Computed values

With r²SCAN and HSE06, we obtain for Sr2GdCu2GaO7 (Ima2) a maximum thickness-shear-mode (TSM) coupling coefficient k² of 1.4 %, a highest transverse thin-film piezoelectric coefficient e31,f of 0.46 C/m² and a (e31,f²/ε)_max of 1.5 GPa.
Calculations on GaAl3N4 (P-43m) with r²SCAN yield a maximum thickness-shear-mode (TSM) coupling coefficient k² of 1.5 %, a highest transverse thin-film piezoelectric coefficient e31,f of 0.46 C/m² and a (e31,f²/ε)_max of 2.9 GPa.
With r²SCAN, we obtain for Cu2B2SeS3 (C2, #5) a maximum thickness-shear-mode (TSM) coupling coefficient k² of 0.3 %, a highest transverse thin-film piezoelectric coefficient e31,f of 0.22 C/m² and a (e31,f²/ε)_max of 0.6 GPa.
With r²SCAN+rVV10 and r²SCAN, we obtain for Th3Bi4 (I-43d, #220) a maximum thickness-shear-mode (TSM) coupling coefficient k² of 0.6 %, a highest transverse thin-film piezoelectric coefficient e31,f of 0.34 C/m² and a (e31,f²/ε)_max of 0.35 GPa.
Calculations on benitoite-type TlGe3TaO9 with r²SCAN yield a maximum thickness-shear-mode (TSM) coupling coefficient k² of 0.3 %, a highest transverse thin-film piezoelectric coefficient e31,f of 0.17 C/m² and a (e31,f²/ε)_max of 0.23 GPa.
With r²SCAN and HSE06, we obtain for chalcomenite (CuSeO3·2H2O) a maximum thickness-shear-mode (TSM) coupling coefficient k² of 1.2 %, a highest transverse thin-film piezoelectric coefficient e31,f of 0.24 C/m² and a (e31,f²/ε)_max of 1.0 GPa.
Calculations on AlGeP (P3m1, #156) with r²SCAN yield a maximum thickness-shear-mode (TSM) coupling coefficient k² of 0.1 %, a highest transverse thin-film piezoelectric coefficient e31,f of 0.08 C/m² and a (e31,f²/ε)_max of 0.1 GPa.
Calculations on wurtzite CdS (P6_3mc, #186) with r²SCAN+rVV10 and r²SCAN yield a maximum thickness-shear-mode (TSM) coupling coefficient k² of 6.8 %, a highest transverse thin-film piezoelectric coefficient e31,f of 0.53 C/m² and a (e31,f²/ε)_max of 3.3 GPa.
With r²SCAN+rVV10 and r²SCAN, we obtain for MgCdSn2As4 (I-4, #82) a maximum thickness-shear-mode (TSM) coupling coefficient k² of 0.1 %, a highest transverse thin-film piezoelectric coefficient e31,f of 0.08 C/m² and a (e31,f²/ε)_max of 0 GPa.
Calculations on C3H5CdNO2S (P212121) with r²SCAN+rVV10 and r²SCAN yield a maximum thickness-shear-mode (TSM) coupling coefficient k² of 0.4 %, a highest transverse thin-film piezoelectric coefficient e31,f of 0.10 C/m² and a (e31,f²/ε)_max of 0.12 GPa.
Calculations on YBiFe2O6 (R3, #146) with r²SCAN+U and HSE06 yield a maximum thickness-shear-mode (TSM) coupling coefficient k² of 7.5 %, a highest transverse thin-film piezoelectric coefficient e31,f of 0.98 C/m² and a (e31,f²/ε)_max of 2.9 GPa.
Calculations on AgInGa4Te8 (C2) with r²SCAN+rVV10 and r²SCAN yield a maximum thickness-shear-mode (TSM) coupling coefficient k² of 0.2 %, a highest transverse thin-film piezoelectric coefficient e31,f of 0.11 C/m² and a (e31,f²/ε)_max of 0.11 GPa.
Calculations on ZnAl4As4Se (R3m) with r²SCAN yield a maximum thickness-shear-mode (TSM) coupling coefficient k² of 0.1 %, a highest transverse thin-film piezoelectric coefficient e31,f of 0.07 C/m² and a (e31,f²/ε)_max of 0.1 GPa.
With r²SCAN, we obtain for ZnBeS2 (Pmc2_1, #26) a maximum thickness-shear-mode (TSM) coupling coefficient k² of 0.1 %, a highest transverse thin-film piezoelectric coefficient e31,f of 0.06 C/m² and a (e31,f²/ε)_max of 0.05 GPa.
Calculations on AlCr2VO6 (R3, #146) with r²SCAN+U and HSE06 yield a maximum thickness-shear-mode (TSM) coupling coefficient k² of 0.5 %, a highest transverse thin-film piezoelectric coefficient e31,f of 0.48 C/m² and a (e31,f²/ε)_max of 2.1 GPa.
Calculations on Gd3MnGaS7 (P6_3, #173) with r²SCAN and HSE06 yield a maximum thickness-shear-mode (TSM) coupling coefficient k² of 6.1 %, a highest transverse thin-film piezoelectric coefficient e31,f of 0.58 C/m² and a (e31,f²/ε)_max of 2.1 GPa.
With r²SCAN, we obtain for Li2SrSnS4 (I-42m, #121) a maximum thickness-shear-mode (TSM) coupling coefficient k² of 7.6 %, a highest transverse thin-film piezoelectric coefficient e31,f of 0.62 C/m² and a (e31,f²/ε)_max of 4.0 GPa.
Calculations on Ni2(O3)(SO4) (Pmn2_1, #31) with r²SCAN+U and HSE06 yield a maximum thickness-shear-mode (TSM) coupling coefficient k² of 27.4 %, a highest transverse thin-film piezoelectric coefficient e31,f of 1.00 C/m² and a (e31,f²/ε)_max of 12.0 GPa.
Calculations on La5InTe8 (I-4, #82) with r²SCAN+rVV10 and r²SCAN yield a maximum thickness-shear-mode (TSM) coupling coefficient k² of 1.8 %, a highest transverse thin-film piezoelectric coefficient e31,f of 0.40 C/m² and a (e31,f²/ε)_max of 0.74 GPa.
Calculations on BaAg2SiSe4 (I222, #23) with r²SCAN+rVV10 and r²SCAN yield a maximum thickness-shear-mode (TSM) coupling coefficient k² of 0.3 %, a highest transverse thin-film piezoelectric coefficient e31,f of 0.14 C/m² and a (e31,f²/ε)_max of 0.16 GPa.
With r²SCAN+U and HSE06, we obtain for Mn3CrO8 (P6_3mc, #186) a maximum thickness-shear-mode (TSM) coupling coefficient k² of 3.0 %, a highest transverse thin-film piezoelectric coefficient e31,f of 0.74 C/m² and a (e31,f²/ε)_max of 3.1 GPa.
Calculations on ScNb3(PO4)6 (R3, #146) with r²SCAN yield a maximum thickness-shear-mode (TSM) coupling coefficient k² of 0.1 %, a highest transverse thin-film piezoelectric coefficient e31,f of 0.12 C/m² and a (e31,f²/ε)_max of 0.15 GPa.
Calculations on ordered Mg0.5Zn0.5Te (P3m1, #156) with r²SCAN+rVV10 and r²SCAN yield a maximum thickness-shear-mode (TSM) coupling coefficient k² of 1.9 %, a highest transverse thin-film piezoelectric coefficient e31,f of 0.22 C/m² and a (e31,f²/ε)_max of 0.63 GPa.
With r²SCAN+U and HSE06, we obtain for Ga2AlCrO6 (R3, #146) a maximum thickness-shear-mode (TSM) coupling coefficient k² of 2.5 %, a highest transverse thin-film piezoelectric coefficient e31,f of 0.65 C/m² and a (e31,f²/ε)_max of 4.0 GPa.
With r²SCAN+rVV10 and r²SCAN, we obtain for AgCuZnSiTe4 (I-4) a maximum thickness-shear-mode (TSM) coupling coefficient k² of 0.1 %, a highest transverse thin-film piezoelectric coefficient e31,f of 0.06 C/m² and a (e31,f²/ε)_max of 0 GPa.
Calculations on Hg2CdZnS4 (I-42m) with r²SCAN yield a maximum thickness-shear-mode (TSM) coupling coefficient k² of 7.3 %, a highest transverse thin-film piezoelectric coefficient e31,f of 0.59 C/m² and a (e31,f²/ε)_max of 2.6 GPa.
Calculations on Nb2P4O15 (P2_1, #4) with r²SCAN yield a maximum thickness-shear-mode (TSM) coupling coefficient k² of 0.1 %, a highest transverse thin-film piezoelectric coefficient e31,f of 0.07 C/m² and a (e31,f²/ε)_max of 0.09 GPa.
Calculations on CuFeAlO4 (P2_1, #4) with r²SCAN+U and HSE06 yield a maximum thickness-shear-mode (TSM) coupling coefficient k² of 0.2 %, a highest transverse thin-film piezoelectric coefficient e31,f of 0.20 C/m² and a (e31,f²/ε)_max of 0.4 GPa.
With r²SCAN+U and HSE06, we obtain for FeV3O8 (Cm, #8) a maximum thickness-shear-mode (TSM) coupling coefficient k² of 1.0 %, a highest transverse thin-film piezoelectric coefficient e31,f of 0.60 C/m² and a (e31,f²/ε)_max of 1.4 GPa.
Calculations on BaMo2O3(PO4)(P2O7) (Cc, #9) with r²SCAN+U and HSE06 yield a maximum thickness-shear-mode (TSM) coupling coefficient k² of 0.5 %, a highest transverse thin-film piezoelectric coefficient e31,f of 0.15 C/m² and a (e31,f²/ε)_max of 0.2 GPa.
With r²SCAN+U and HSE06, we obtain for Zn2Mn3O8 (P63mc) a maximum thickness-shear-mode (TSM) coupling coefficient k² of 0.0 %, a highest transverse thin-film piezoelectric coefficient e31,f of 0.19 C/m² and a (e31,f²/ε)_max of 0.44 GPa.
Calculations on BaSb (P-62m, #189) with r²SCAN+rVV10 and r²SCAN yield a maximum thickness-shear-mode (TSM) coupling coefficient k² of 0.1 %, a highest transverse thin-film piezoelectric coefficient e31,f of 0.05 C/m² and a (e31,f²/ε)_max of 0.03 GPa.